DFT results

| Compound | Space group | System | Functional | Result | expt. |
|---|---|---|---|---|---|
| rocksalt YN | - | - | HSE | unit-cell parameter a 4.878 Å; calculated density 5.890 g cm⁻³; average nearest-neighbor distance 2.439 Å; average distance from Y to its 6 nearest neighbors 2.439 Å | a = 4.894 Å (B1), density 5.89 g/cm³ (X-ray density) |
| ordered Zr0.5Ti0.5Se2 | P2/m, No. 10 | point defect Bi(Se) (next to 2 Ti and 1 Zr), 6.25% Bi | r²SCAN+D3(BJ) | unit-cell parameter a 6.099 Å; unit-cell edge length b 3.680 Å; unit-cell parameter c 6.364 Å; average of the 3 shortest interatomic distances from the doping site 2.949 Å; ΔV_atom/V_atom 0.555 % | - |
| rhodium palladium telluride RhPd3Te6 | R3, No. 146 | - | GGA-PBEsol | unit-cell parameter a 7.071 Å; unit-cell parameter c 16.15 Å | - |
| manganese telluride MnTe2 | Pa-3, No. 205 | - | GGA-PBEsol | unit-cell parameter a 6.291 Å | - |
| LaCu2Sb2Se2O4 | I4/mmm, No. 139 | - | r²SCAN+rVV10 | unit-cell parameter a 3.843 Å; unit-cell parameter c 24.73 Å | - |
| BaCaZn2Ga2 | P-3m1 | - | r²SCAN | unit-cell parameter a 4.578 Å; unit-cell parameter c 8.009 Å | - |
| RuCo2Ni intermetallic | P4/mmm, No. 123 | - | r²SCAN | unit-cell parameter a 3.568 Å; unit-cell parameter c 3.681 Å | - |
| Rb3Li2I5 | Immm | - | HSE | unit-cell parameter a 4.588 Å; unit-cell edge length b 6.263 Å; unit-cell parameter c 27.30 Å; calculated density 3.830 g cm⁻³; average nearest-neighbor distance 3.198 Å; shortest interatomic distance 2.784 Å | - |